{"compound": "LaBi", "space_group": "P4/mmm", "system": "at 4.5 gigapascals", "method": "TM", "atomic volume [Å³ per atom]": 29.2}
{"compound": "Na3Ag3Zn2NiO6", "space_group": "P31m", "method": "PET-OMat-S (machine-learned potential)", "remark": "without LO-TO splitting", "highest Γ-point phonon frequency [1/cm]": 489}
{"compound": "BaPd2AsSb", "space_group": "I4/mmm", "method": "PET-OMAD-S (machine-learned potential)", "C44 [GPa]": 39.51, "Poisson's ratio (Hill)": 0.319, "longitudinal sound velocity vl (polycrystalline) [km s⁻¹]": 3.950, "shear sound speed (polycrystalline) [km s⁻¹]": 2.038, "θD^el [K]": 241.3}
{"compound": "NaCu2VS4", "space_group": "P-42m", "system": "on the lattice of NaCu2VSe4", "method": "LDA", "remark": "doubtful", "mh* (harmonic average over directions) [m_e]": 0.848}
{"compound": "Ga2AlTe4", "space_group": "Aem2", "method": "PET-OMat-S (machine-learned potential)", "modulus of rigidity (Hill average) [GPa]": 9.98, "modulus of elasticity (Hill average) [GPa]": 26.14, "highest Γ-point phonon frequency of the simulation cell [1/cm]": 300.4, "energy relative to the I-42m ordering [meV/atom]": 15.88, "Poisson's ratio (Hill)": 0.310, "longitudinal sound velocity vl (polycrystalline) [km s⁻¹]": 2.758}
{"compound": "C5H5ClIAs", "space_group": "P2_1/m", "system": "at 1 gigapascals", "method": "HSE06+D3(BJ)", "remark": "without LO-TO splitting", "highest Γ-point phonon frequency [1/cm]": 3226}
{"compound": "Mn2Rh5Cu", "space_group": "I4/mmm", "system": "at 4 GPa", "method": "PBEsol", "remark": "not the ground state", "net magnetization [μB/atom]": 0.00}
{"compound": "In2Ti2O7", "space_group": "C2/m", "system": "-1% biaxial strain in the (001) plane", "method": "HSE06", "calculated band gap [eV]": 4.91}
{"compound": "MoW3Te8", "space_group": "P-1", "method": "HSE06+D3(BJ)", "remark": "doubtful: it includes the strain energy of another functional's geometry", "formation energy per atom [eV atom⁻¹]": -0.15}
{"compound": "Hf3NbCN3", "space_group": "Amm2", "system": "-1.5% equibiaxial strain in (001)", "method": "PET-OMAD-S (machine-learned potential)", "strain energy per atom [meV/atom]": 10.67, "mean in-plane stress (negative in compression) [GPa]": -10.36}
{"compound": "Rh8Cu", "space_group": "I4/mmm", "system": "shear strain of +4.5% between the [001] and [100] directions", "method": "r2SCAN", "⟨dNN⟩ [Å]": 2.634, "minimum first-shell coordination distance d_min of Cu [Å]": 2.640, "first-shell Cu bond distance (max.) [Å]": 2.741}
{"compound": "Na2LiCa6N3S3", "space_group": "C2/m", "method": "PET-OMat-S (machine-learned potential)", "atomic volume [Å³ per atom]": 19.5}
{"compound": "MnCo4Pt", "space_group": "P2/m", "system": "+4.5% strain along the [100] axis, no transverse cell relaxation", "method": "PBEsol", "net magnetization [μB/atom]": 1.69}
{"compound": "ScCu4Cd", "space_group": "F-43m", "method": "LDA", "near-Fermi-level density of states (DOS, window half-width ≈ 0.2 eV) [states/eV per atom]": 0.498}
{"compound": "BaVF6", "space_group": "R-3m", "method": "LDA", "remark": "doubtful: it includes the strain energy of another functional's geometry", "formation energy per atom [eV atom⁻¹]": -3.51}
{"compound": "KU2Te6", "space_group": "Immm", "system": "uniaxially strained by +0.75% along [001]", "method": "PBEsol", "first-shell K bond distance (max.) [Å]": 3.584, "avg. transverse strain εT [%]": -0.137}
{"compound": "Ti5MoRh4", "space_group": "P4/mmm", "method": "LDA", "atomic volume [Å³ per atom]": 14.3}
{"compound": "BeAg2GeS4", "space_group": "I-4", "method": "MS2", "me* [m_e]": 0.23}
{"compound": "BaSrAl4O8", "space_group": "P-31m", "method": "PBEsol", "calculated Eg (direct) [eV]": 4.398}
{"compound": "Ag4WO5", "space_group": "I4/m", "system": "+2% biaxial strain in the (001) plane", "method": "HSE06", "calculated band gap [eV]": 1.00}
{"compound": "Co8Ni", "space_group": "I4/mmm", "method": "PBEsol", "atomic volume [Å³ per atom]": 10.4}
{"compound": "CoCu2Ti4", "space_group": "R-3m", "method": "PBEsol+DMFT", "maximum PM-phase persistent d-shell moment [Bohr magnetons]": 0.146, "maximum equal-time d-shell moment [Bohr magnetons]": 1.670, "quasiparticle mass renormalization": 1.190}
{"compound": "VB3", "space_group": "R-3m", "system": "+1.6% strain along the [1-100] axis, no transverse cell relaxation", "method": "r2SCAN", "⟨dNN⟩ [Å]": 1.824, "minimum first-shell coordination distance d_min of B [Å]": 1.704, "first-shell B bond distance (max.) [Å]": 2.144}
{"compound": "Pb2CaB6O12", "space_group": "R-3", "system": "-0.75% equibiaxial strain in (0001)", "method": "r2SCAN+rVV10", "(0001) out-of-plane strain [%]": 0.505}